Simulation summary

formula; system; functional; remark; result
N on O's site in amorphous InGaZnO4 (cooled at 270 K/ps); at an O site originally bonded to Ga at 1.83 Å, Zn at 2.02 Å, In at 2.14 Å, In at 2.21 Å, Fermi level at the conduction band minimum, against ½N2 and ½O2; HISS; "a learned potential made the glass; not checked against measurements, and a related check on crystals missed; a single hole may be bound too weakly; one site in one model"; ΔEf (charge 0) 5.26 eV
Ni(CO)₂(ads) on NiSi₂(111) with Si termination; -; rev-vdW-DF2; this method missed its lab check; formation energy (reference phases: Ni(s), CH₄(g), H₂O(g), H₂(g)) 2.98 eV
Mo((CH3)3CNH2)((CH3)3CN)(NH) adsorbed on Mo/N-terminated β-Mo2N(001); -; r2SCAN+rVV10//rev-vdW-DF2; the same calculation in rev-vdW-DF2 missed its lab check; formation energy (reference phases: Mo(s), CH₄(g), NH₃(g), H₂(g)) 3.50 eV
cyclo[CH(O)CHCHCHCHCH] surface species on molybdenum (111); -; RPBE//rev-vdW-DF2; the same calculation in rev-vdW-DF2 missed its lab check; ΔEf (vs. H₂O(g), CH₄(g), H₂(g)) 6.84 eV